one H atom captured in an O vacancy in a-InGaSnO_x (In:Ga:Sn = 1:1:1) by HSE06 (relaxed in HSE06) (remark: a learned potential made the glass; not checked against measurements; leaves out levels buried in the valence band; some of its traps are shallow in r2SCAN, and may ionise in a larger cell) → standard deviation over sites of the filled Kohn-Sham defect level (charge -1) 0.45 eV
Ta-doped Σ9 (114)[1$\bar{1}$0] symmetric tilt grain boundary in bcc W, taking the place of tungsten atoms, 1.17 solute atoms per square nanometre by r²SCAN + Landauer transport (remark: this method missed its lab check on pure metals' clean boundaries; may not be converged) → specific resistance added to the clean boundary's 0 fΩ m², specific resistance 1.32 fΩ m², mean electron reflection probability 53.4 %, Landauer conductance per area 0.4048 ×10¹⁵ S/m²
reaction SiH$_3$CH$_3$* → CH$_3$* + SiH$_3$* on Si-terminated NbSi$_2$(10$\bar{1}$2) whose surface already holds 3.9 N(CH$_3$)$_2$ per nm², slab area 1.53 × 10⁻¹⁴ cm² per cell by rev-vdW-DF2 (remark: this method missed its lab check on clean surfaces' barriers; the surface itself rearranges; the layer rearranges into a higher form than its reference, and a lower one may exist; the clean surface was searched harder than the layer; it binds differently on the clean surface) → energy of the transition state less that on the clean surface, both relative to the gas 1.38 eV
clean Ti(0001) single-crystal surface, ordered monolayer of the phosphonic acid C12H27O3P (R-PO(OH)2 → RPO3H* + ½ H2, R = dodecyl), molecules packed at 3.37 per nm², 1 to a cell by rev-vdW-DF2 (remark: this kind of calculation missed its lab check; r2SCAN+rVV10's magnetism here may be an artefact; such changes were mostly too negative; without spin, though the layer may be magnetic) → change in work function on coating -1.87 eV
N replacing O near the interface of an amorphous Al$_2$O$_3$ layer on amorphous InGaZn$_4$O$_7$, 2.3 Å into the amorphous Al2O3 from interface 1, at a site bonded to 4 Al, Fermi level at the VBM of amorphous InGaZn4O7, against N2 molecules and O2 molecules by HISS (remark: one site in one model; includes a wider rearrangement of the stack; not converged with the cell's size; not checked against measurements) → formation energy (charge +5) -4.71 eV, formation energy (charge +4) -3.92 eV, formation energy (charge +3) -1.50 eV
ZrO$_2$/SiO$_2$ (IL)/Si(001), O atom (bonded to 1 H at 0.99 Å and 2 Si at 1.79 to 1.80 Å; bonded to the added H; at the Si/SiO2 interface at the channel's upper face) at interstitial H (charge +1; 1.0 Å into the amorphous SiO2 from the Si/SiO2 interface at the channel's upper face) in a stack by r²SCAN ΔSCF on HSE06 geometries (remark: atoms' shifts narrowly missed their lab check; one small model of the interface) → core-level O 1s binding-energy shift (relative to the mean line inside the amorphous SiO2 on the channel's upper face without the defect) 1.80 eV
Si(100)-(2×1), with one Cl on each dimer atom, F atom (in F5Ta; bonded to Ta, and to Si of the surface) of reacted TaF5 (turned into ClF5Ta (with Cl from the slab, on Si)), coverage 0.85 per nm² by r²SCAN ΔSCF on r²SCAN+rVV10 geometries (remark: not checked against measurements; other products may be lower) → core-level F 1s binding-energy shift (relative to F bonded to Ta in gaseous TaF5, a mean over 5 such atoms) -0.91 eV, initial-state part of the F 1s shift (relative to F bonded to Ta in gaseous TaF5, a mean over 5 such atoms) 1.01 eV, final-state (screening) part of the F 1s shift (relative to F bonded to Ta in gaseous TaF5, a mean over 5 such atoms) -1.92 eV
fluorite CaF$_2$, V$_\text{F}$–Na$_\text{Ca}$ center, most stable geometry for each charge state by r2SCAN (remark: the supercell may bias an open shell's anisotropy; not checked against measurements) → isotropic principal value of the elastic dipole (positive if it expands the crystal) (charge -1, Fermi level at the valence band top) 2.7 eV
Cu [Fm$\bar{3}$m], solute element Ge at the (111)-oriented free surface, unreconstructed stepped (557) surface with 12.4 Å wide terraces and close-packed A-type steps ({100}-type microfacets), one Ge every 7.6 Å along the step direction by r²SCAN+rVV10 on rescaled PBEsol geometries (remark: this method missed its lab check; sensitive to the k-mesh) → binding energy to the step (from its best terrace site to its best step site, positive if it gathers at steps) 0.14 eV, change in the step energy per length (on moving the Ge from the terrace to the step) -19 meV/Å, log10 of the ratio of its best step site's occupancy to its best terrace site's (dilute Boltzmann estimate at 25 °C) 2.4, log10 of the ratio of its best step site's occupancy to its best terrace site's (dilute Boltzmann estimate at 200 °C) 1.5, log10 of the ratio of its best step site's occupancy to its best terrace site's (dilute Boltzmann estimate at 400 °C) 1.1
alpha-phase Al$_2$O$_3$ with a clean exposed (0001) plane, ordered monolayer of the carboxylic acid C7HF5O2 (R-COOH → RCOO* + H*, R = pentafluorophenyl, H* on a surface anion), molecules packed at 3.41 per nm², 2 to a cell by r²SCAN+rVV10 on rev-vdW-DF2 geometries (remark: this kind of calculation missed its lab check; such changes were mostly too negative) → change in work function on coating (the step in the vacuum level, with no band bending) 0.08 eV
CH$_3$CH$_2$CH$_3$* dissociating to CH$_3$CHCH$_3$* + H* on Al/Cu-terminated θ-CuAl$_2$(101) by harmonic transition-state theory on r²SCAN+rVV10//rev-vdW-DF2 (remark: the same calculation in rev-vdW-DF2 missed its lab check on barriers) → log10 of the forward rate constant in s⁻¹ (200 °C) -1.1, log10 of the forward rate constant in s⁻¹ (300 °C) 1.2, log10 of the forward rate constant in s⁻¹ (400 °C) 2.8, log10 of the backward rate constant in s⁻¹ (300 °C, per site at unit coverages) 1.0, log10 of the reaction probability per collision from the gas (300 °C) -11.5
TiI4* on Si-terminated C54-TiSi2(111) precovered by I* at 5.9 nm⁻², surface cell area 1.36 nm² by RPBE//rev-vdW-DF2 (remark: the same calculation in rev-vdW-DF2 missed its lab check on clean surfaces; an adsorbed state may be short-lived; the layer has a lower arrangement that the search missed; it binds differently on the clean surface) → change in adsorption energy from the clean surface (positive if weaker) 0.43 eV
monoclinic HfO$_2$, Sc$_\text{Hf}$–Sc$_\text{Hf}$ center, charge -1, spin 1/2, about C1 symmetry, nucleus: O with 2 Sc at 2.14 to 2.17 Å and 1 Hf at 2.21 Å, with the most spin by r²SCAN on HSE06 geometries (remark: this charge is never the stable one) → quadrupole coupling eQVzz/h of ¹⁷O -13.3 MHz, net spin on the atom (in its Voronoi cell) 0.759 electrons
water-mediated scission of the Si-Si σ bond in SiH$_3$-SiH$_3$ in the aqueous phase (silicon cluster model), 1 extra explicit H2O, pure water with no added etchant, direct, adduct-free by PBE0-D3(BJ)/SMD//B3LYP-D4 (remark: this method missed its lab check) → Gibbs energy barrier at 25 °C (largest rise from the reactants or any minimum reached first) 152.2 kJ/mol, log10 of the Eyring rate per bond in s⁻¹ (25 °C, in pure water) -13.9
otherwise uncovered (110) surface of AlAs, reaction Ga(CH3)2* → GaCH3* + CH3* (decomposition of an adsorbed fragment; the group's CH3 moves to a surface Al atom that is three or more bonds from its site, and its Ga atom bonds to a surface As atom that is two bonds from its site) at two bonded surface atoms (Al-CH3 and As-Ga(CH3)2), slab model with a 1.36 nm² lateral cell by transition-state theory on rev-vdW-DF2//r²SCAN+rVV10 (remark: r2SCAN+rVV10 missed its lab check on barriers) → log10 of the rate constant of crossing the barrier in s⁻¹ (400 °C) 7.6, log10 of the rate constant of crossing the barrier in s⁻¹ (550 °C) 8.5, log10 of the rate constant of crossing the barrier in s⁻¹ (700 °C) 9.1
CH$_2$CCHCCH on the Sc/Si-terminated ScSi(010) surface (c < a < b setting) by rev-vdW-DF2 (remark: this method missed its lab check) → adsorption energy (negative if bound) -3.63 eV, formation energy (against CH4(g) and H2(g)) 5.74 eV
amorphous In-Ga oxide (In:Ga = 3:1), In atom (neighbours O at 2.12, 2.17, 2.18, 2.21, 2.22 and 2.32 Å; nearest metal In at 3.27 Å; 5.33 Å from the defect) at an O vacancy holding one H (charge 0; as H on metal; the missing O was bonded to 2 In and 1 Ga; nearest metals In at 2.0 Å, Ga at 2.2 Å, Ga at 2.9 Å, In at 3.3 Å and In at 3.6 Å) by r2SCAN (remark: not checked against measurements; a learned potential made the glass; it may ionize in a larger cell; this method's Ga and In couplings were 30 to 70% too small in two measured radicals; the isotropic part lacks core polarization; this form is never the stable one in HSE06) → isotropic ¹¹⁵In hyperfine coupling 283 MHz, principal ¹¹⁵In hyperfine value (smallest in size) 280 MHz, principal ¹¹⁵In hyperfine value (middle in size) 281 MHz, principal ¹¹⁵In hyperfine value (largest in size) 288 MHz
AlN, H$_\text{i}$–Ge$_\text{Al}$ center, charge +1, spin 1/2, about Cs symmetry, nucleus: H with 3 Al at 1.93 to 1.99 Å and 3 N at 2.10 to 2.16 Å, part of the defect and with the most spin by PBEsol on HSE06 geometries (remark: this charge is never the stable one) → isotropic ¹H hyperfine coupling a 1013 MHz, axial ¹H hyperfine coupling b (A∥ = a + 2b) -0.86 MHz, net spin on the atom (in its Voronoi cell) 0.489 electrons
B diffusion in the Σ9 symmetric tilt grain boundary of fcc Rh with (114) boundary plane and [1$\bar{1}$0] tilt axis by PBEsol (remark: the same calculation in r2SCAN missed its lab check) → energy of the substitutional B above the most stable state of B there 1.11 eV, energy of the interstitial B above the most stable state of B there 0.00 eV
amorphous In-Ga oxide (In:Ga = 1:5), In atom (bonded to 6 O; 3.01 Å from the defect) at interstitial H (charge -1; as a hydroxyl; nearest metals Ga at 2.4 Å, In at 2.6 Å, Ga at 2.7 Å, Ga at 2.9 Å and Ga at 2.9 Å) by r2SCAN (remark: such values missed their lab check, which had only other elements; a learned potential made the glass; metals trap two of the electrons, and in HSE06 such forms are almost never as stable as charge +1; the sign means little, as η is near 1) → quadrupole coupling C_Q of ¹¹⁵In 157 MHz, field-gradient asymmetry η 0.94
amorphous InGaZnO_x (In/Ga/Zn molar ratio 1/4/1), O atom (bonded to 3 Ga; 2.67 Å from the defect) at an O vacancy holding two H (charge +2; as one H on metal and a hydroxyl; the missing O was bonded to 2 Ga and 1 Zn; nearest metals Ga at 1.8 Å, Ga at 1.9 Å, Zn at 2.6 Å, Ga at 2.9 Å and Ga at 3.7 Å) by HSE06 on r²SCAN geometries (remark: such values missed their lab check; a learned potential made the glass) → quadrupole coupling C_Q of ¹⁷O 6.08 MHz
V$_2$AlC [P6$_3$/mmc], vacancy-mediated chromium diffusion, substituting for Al, as a complex with a vacant Al site by optB86b-vdW on r²SCAN geometries → magnetic moment of Cr (at the transition state) 2.25 μB
amorphous In-Ga-O with In:Ga = 1:2, In atom (bonded to 6 O; to 5 O without the defect; 3.20 Å from the defect) at an O vacancy (charge +2; the missing O was bonded to 2 In and 1 Ga; nearest metals Ga at 2.0 Å, In at 2.1 Å, In at 2.5 Å, In at 3.0 Å and In at 3.2 Å) by r2SCAN (remark: such values missed their lab check, which had only other elements; a learned potential made the glass) → quadrupole coupling C_Q of ¹¹⁵In 179 MHz, field-gradient asymmetry η 0.54
GaN, Ca$_\text{Ga}$–Al$_\text{Ga}$ center, charge 0, spin 1/2, about C1 symmetry, nucleus: Al with 4 N at 1.84 to 1.91 Å, part of the defect, 5.34 Å from the atom with the most spin by r²SCAN on HSE06 geometries (remark: the isotropic part lacks core polarization) → isotropic ²⁷Al hyperfine coupling a -0.98 MHz, axial ²⁷Al hyperfine coupling b (A∥ = a + 2b) 0.13 MHz
TiAl3 [I4/mmm], Ru migration by the vacancy mechanism, starting from Ru on Al's site and a vacancy of Al, whose lowest pair has Ru moved to Ti's site by r2SCAN → Bader charge of Ru (in the lowest state) -2.68 e, magnetic moment of Ru (in the lowest state) 0 μB, relaxation volume (in the lowest state) -7.6 Å³, shortest Ru-Al distance (in the lowest state) 2.54 Å, shortest Ru-Ti distance (in the lowest state) 2.71 Å
Ge(100)-(2×1) slab, one SH plus one H per dimer, every SH on the same row side, etch step (*Ge)2(*GeH)Ge(SH) + HF(g) + HF(g) → (*Ge)2(*GeH)GeF + HF(g) + H2S(g) (HF replacing SH, with a second HF as the proton's relay), site Ge starting with bonds to S at 2.26 Å and to Ge at 2.45, 2.46, 2.50 Å, 1.28 nm² cell by transition-state theory on RPBE//r²SCAN+rVV10 (remark: r2SCAN+rVV10 missed its lab check on barriers) → log10 of the rate constant of crossing the barrier in s⁻¹ (from the adsorbed state, 25 °C) 0.2
α-cristobalite SiO2(101) with 4.9 single silanols per nm², Zn atom (bonded to 2 O of the surface) of the adsorbed product of the step O-ZnCl* + H → O-Zn* + HCl (earlier: ZnCl2 binds at O-H and loses Cl as HCl), coverage 0.61 per nm² by PBEsol ΔSCF on r²SCAN+rVV10 geometries (remark: its lab check passed, but had no case like this; its calibration, in a metal, may not carry over; the product may have lower forms; about the mean of a spin-split line) → core-level Zn 2p3/2 binding energy (from the vacuum level of the adsorbate-free surface, calibrated to one measured line) 1028.43 eV
BN [F$\bar{4}$3m], Be$_\text{B}$–Be$_\text{B}$ center, most stable geometry for each charge state by r2SCAN (remark: the pair may not be bound; not checked against measurements) → transition level above valence band (-1/-2) 0.98 eV, pressure coefficient of the transition level's height above the valence band (-1/-2) 3 meV/GPa, pressure coefficient of the transition level's depth below the conduction band (-1/-2) 1 meV/GPa
amorphous InGaZnO_x (In/Ga/Zn molar ratio 4/1/1), O atom (neighbours In at 2.06 Å (which has 5 O), In at 2.10 Å (6 O), In at 2.15 Å (6 O), In at 2.23 Å (5 O)), quenched sample no. 6, free of defects, convolved with a 1 eV broadening function, energies calibrated on the observed peak of ZnO by r²SCAN with a full core hole (remark: not checked against measurements; a learned potential made the glass) → peak cross-section of the O K-edge absorption (1st of 3 peaks) 1.06 Mb, peak cross-section of the O K-edge absorption (2nd of 3 peaks) 0.92 Mb, peak cross-section of the O K-edge absorption (3rd of 3 peaks) 0.32 Mb
the reaction SiH3OC(CH3)(CHC(CH3)(O))* → SiH2OC(CH3)(CHC(CH3)(O))* + H* on Ir(100) by rev-vdW-DF2 (remark: this method missed its lab check; a lower, chelated state may have been missed; it probably has a faster way to split; the saddle is mainly another motion than the bond's breaking) → activation barrier from the adsorbed reactant 0.14 eV
NbC [Fm-3m], in tension along [110], other stresses relaxed by r2SCAN (remark: past the first instability in r2SCAN) → volume change (at 40% tensile strain) 20.7 %, volume change (at 42.5% tensile strain) 22.4 %, volume change (at 45% tensile strain) 23.8 %
amorphous Ga-Zn-O with Ga:Zn = 1:1, Ga atom (bonded to 4 O; 3.75 Å from the defect) at an O vacancy holding one H (charge -1; as H on metal; the missing O was bonded to 2 Ga and 1 Zn; nearest metals Zn at 1.7 Å, Ga at 1.7 Å, Ga at 2.1 Å, Zn at 3.4 Å and Ga at 3.5 Å) by r2SCAN (remark: not checked against measurements; a learned potential made the glass; metals trap two of the electrons; without the cell's charged background, about 0.2 eV higher per unit of positive charge; with the core hole its sign may differ) → initial-state Ga 1s binding-energy shift (relative to its element's mean in the defect-free film) 0.43 eV, initial-state Ga 1s binding-energy shift (relative to the same atom without the defect) -0.09 eV